Calculated properties

Compound	System	Theory	Remark	Result
reaction Rh(MeCp)* → Rh(cyclo[C(CH2)CHCHCHCH])* + H* on Rh(100)	-	optB88-vdW//rev-vdW-DF2	the same calculation in rev-vdW-DF2 missed its lab check; a ligand is bound by another atom than usual; an adsorbate's ring lies on the surface, and has nearly left its metal; the barrier may be too low, as DFT didn't follow the whole path	barrier height from the adsorbed reactant to the transition state 0.55 eV
bond-breaking step CH<sub>3</sub>CH(CH<sub>3</sub>)OH* → CH<sub>3</sub>CH(CH<sub>2</sub>)OH* + hydrogen adatom on ruthenium (0001) with a preadsorbed C<sub>2</sub>H<sub>5</sub> density of 4.9 nm⁻²	simulation cell of 1.02 nm² in the surface plane	r²SCAN+rVV10//rev-vdW-DF2	the same calculation in rev-vdW-DF2 missed its lab check on clean surfaces' barriers; the layer has a lower arrangement that the search missed; the search may have missed a lower arrangement of the layer	barrier height from the adsorbed reactant to the transition state 0.86 eV; change in apparent activation energy relative to the clean surface, both measured from the gas phase 0.61 eV